formula & symmetry & case & functional & result \\
\hline
Co-Ag-Al compound Co$_{2}$AgAl$_{4}$ & R-3m, #166 & (11-20) slab, 4.2 Å film & PBEsol+SOC & density of states within about 0.2 eV of the Fermi level 0.881 states/eV per atom; largest spin moment on one atom 1.330 μB; largest orbital moment on one atom, in size 0.067 μB \\
Nb-Co-Zn compound Nb$_{2}$Co$_{3}$Zn$_{2}$ & R-3m, #166 & - & hybrid DFT (HSE06) & density of states within about 0.2 eV of the Fermi level 0.361 states/eV per atom; spin polarisation near the Fermi level 2.36 %; largest spin moment on one atom 1.793 μB \\
indium palladium antimonide (InPd$_{4}$Sb$_{3}$) & Imm2, #44 & (010) slab, 11.2 Å film & DFT (r2SCAN) & density of states within about 0.2 eV of the Fermi level 0.609 states/eV per atom \\
Sc-Ir-Pt compound Sc$_{5}$IrPt$_{4}$ & P4/mmm, #123 & - & r2SCAN+SOC & density of states within about 0.2 eV of the Fermi level 0.526 states/eV per atom \\
Ag-Cu-Al compound Ag$_{2}$Cu$_{7}$Al$_{3}$ & Imm2, #44 & (010) slab, 16.6 Å film & hybrid DFT (HSE06) & density of states within about 0.2 eV of the Fermi level 0.221 states/eV per atom \\
Ca-Mg-Al compound Ca$_{3}$Mg$_{2}$Al & P4/mmm, #123 & - & hybrid DFT (HSE06) & density of states within about 0.2 eV of the Fermi level 0.482 states/eV per atom \\
Zr-V-Ru compound ZrV$_{4}$Ru$_{5}$ & P4/mmm, #123 & (110) slab, 6.3 Å film & DFT-PBEsol & density of states within about 0.2 eV of the Fermi level 1.028 states/eV per atom \\
Pd-Zn-In compound Pd$_{3}$ZnIn$_{2}$ & P4/mmm, #123 & (101) slab, 12.0 Å film & DFT (r2SCAN) & density of states within about 0.2 eV of the Fermi level 0.358 states/eV per atom \\